Calculated properties

Crystal & Space group & Theory & Result \\
\hline
Se & C222$_{1}$, orthorhombic & r²SCAN+rVV10 and r²SCAN & elastic constant (C11) 40.1 GPa; elastic constant (C12) 2.8 GPa; elastic constant (C13) -0.3 GPa; elastic constant (C22) 18.8 GPa; elastic constant (C23) 17.9 GPa; elastic constant (C33) 25.8 GPa \\
Hf1 N2 O1 Zr1 & I4mm, tetragonal & r2SCAN meta-GGA & elastic constant (C11) 201 GPa; elastic constant (C12) 140 GPa; elastic constant (C13) 129 GPa; elastic constant (C33) 277 GPa; elastic constant (C44) 20.1 GPa; elastic constant (C66) 133 GPa \\
Mg2 S1 Se2 Zn1 & Cmc2$_{1}$, orthorhombic & r2SCAN meta-GGA & elastic constant (C44) 20.1 GPa; elastic constant (C55) 19.6 GPa; elastic constant (C66) 20.6 GPa \\
BaAl4Se7 & Pc & r²SCAN+rVV10 and r²SCAN & elastic constant (C46) 0.0 GPa \\